Simulation summary

Task: estimate the DFT (PBEsol) result for Mg2ZrRu4Ge [P4/mmm].
Answer: bulk modulus K 180 GPa

Task: estimate the SCAN+rVV10 result for orthorhombic Sb$_5$GaP$_5$As [Pmm2, No. 25].
Answer: DOS within ~0.4 eV of E$_F$ 0.352 states/eV per atom